First-principles data

optB86b-vdW predicts that BaAs$_{3}$ [C2/m] has a formation energy from the elements of -0.69 eV/atom.
DFT (r2SCAN) gives TmMn$_{6}$Ga$_{2}$Sn$_{4}$ [P6/mmm] a formation energy from the elements of -0.23 eV/atom.